1. Mg4AgRb3Sb4 (space group #107): HSE06 hybrid DFT (remark: doubtful: it includes the strain energy of another functional's geometry) enthalpy of mixing ΔH_mix from the P4/nmm end members RbMgSb and AgMgSb 22.02 meV/atom